Calculated properties

We ran rev-vdW-DF2 on the reaction Rh(EtCp)* → Rh* + (EtCp)* on Rh(111) (remark: DFT didn't follow the whole path) and found that its rhodium-carbon distance in the activated complex (bond being broken) is 2.15 angstrom, its magnitude of the TS imaginary frequency with the slab atoms held fixed is 109 cm⁻¹, its Bader charge on the adsorbate in the transition state (net) is -0.09 e and its ZPE(TS) − ZPE(reactant state) is -0.11 eV.